With r2SCAN+U, we obtain for F4 Ni1 Rb2 (No. 139) a computed bandgap energy of 5.13 eV.

Calculations on Ge1 H1 La1 Ni1 (No. 9) with r2SCAN yield a formation energy per atom of -0.68 eV/atom.

With r2SCAN, we obtain for Bi2B3O6(PO4) (C2) a theoretical density of 5.52 g/cc, an energy above the convex hull of competing phases of 28 meV atom⁻¹ and a cohesive energy per atom of 5.63 eV/atom.

Calculations on Ag1 Mn2 Te4 Tl1 (No. 74) with r2SCAN+rVV10 yield a total magnetic moment per atom of 1.00 μB per atom.

With r2SCAN+rVV10, we obtain for dichromium trisulfide (No. 62) an atomic volume of 17.8 Å^3/atom.

Calculations on P4 W5 (No. 87) with PBE yield a formation energy per atom of -0.35 eV/atom.

Calculations on Ba2 Br1 F3 (No. 164) with r2SCAN+rVV10 yield an atomic volume of 21.5 Å^3/atom.

With HSE06, we obtain for Cs2 I4 Sr1 (No. 139) a computed bandgap energy of 4.73 eV.

With r2SCAN, we obtain for Fe8 Nb2 Y1 Zr2 (No. 191) (remark: the magnetic order is undecided) a total magnetic moment per atom of 0.00 μB per atom.

With PBEsol, fully quasi-harmonic, we obtain for Cs6HgBiF2 (Fm-3m) a mean linear thermal expansion coefficient at 300 K (full QHA, PBEsol) of 63.8 10⁻⁶/K.

Calculations on Al2 As1 In1 P2 (No. 36) with HSEsol yield a computed bandgap energy of 2.22 eV.

With r2SCAN, we obtain for Al1 Mo1 Ti2(101) (No. 139) a specific surface energy of 2.43 J/m^2.